We ran DFT (PBEsol) on rhombohedral Sn5Al6 (R-3c, No. 167) and found that its bulk modulus is 55 GPa.
We ran DFT (PBEsol) on cubic In3Lu (Pm-3m, No. 221) (on the lattice of NpIn3) and found that its bulk modulus is 56 GPa.
We ran DFT (PBEsol) on hexagonal In2RuZr6 (P-62m, No. 189) and found that its bulk modulus is 110 GPa.
We ran r2SCAN meta-GGA on orthorhombic RhTa (Pmma, No. 51) and found that its bulk modulus is 255 GPa.